First-principles data

DFT (r2SCAN) predicts that trigonal Ir₆Sn₅Bi intermetallic (P31m) has a density of 13.55 g/cm³, a cohesive energy of 5.27 eV/atom and a states at Fermi level of 0.311 per eV per atom.
DFT (r2SCAN) gives rhombohedral Hf1 K1 N3 O1 Rb1 Ta1 (R3m) a density of 7.75 g/cm³, an energy above competing phases of 116 meV/atom and a cohesive energy of 5.66 eV/atom.